First-principles data

* Mg3Cd2HgTe6 (P3m1, #156), neutral Cd on the Mg site (site 3 of 3), calculated in a cell of 48 atoms: r2SCAN calculated widest gap in the density of states around E_F 0.934 eV, calculated gap between the highest occupied and lowest unoccupied levels 0.934 eV
* W6Mo (I4/mmm, #139): SevenNet-l3i5 (machine-learned potential) (remark: without LO-TO splitting) top zone-centre optical mode 187 cm-1